FeSi2 (space group Cmce) by rev-vdW-DF2 -> total magnetic moment per atom 0.00 μ_B/atom
spinel Rh2CuS4 by BEEF-vdW -> total magnetic moment per atom 0.00 μ_B/atom